Formula & Symmetry & Method & Remark & Result \\
\hline
SrSn2As2 (0001)/Mg (0001), coincidence cell 2 & - & r²SCAN+rVV10 & - & work of separation 0.560 J/m²; shortest distance across 2.92 Å; contact potential -0.0481 eV \\
Au (100)/FeGa3 (001) interface, coincidence cell 2 & - & r²SCAN+rVV10 with HSE06 band edges & this method failed a lab check: a barrier's change between two metals on one substrate & electron barrier 0.368 eV; hole barrier 0.553 eV \\
TiO2-terminated SrTiO3 (001)/Pb (111) interface & - & r²SCAN+rVV10 with HSE06 band edges & - & electron barrier 0.310 eV \\
MgTaN2 & P63/mmc & r2SCAN meta-GGA & - & shear modulus 167 GPa; Young's modulus 408 GPa \\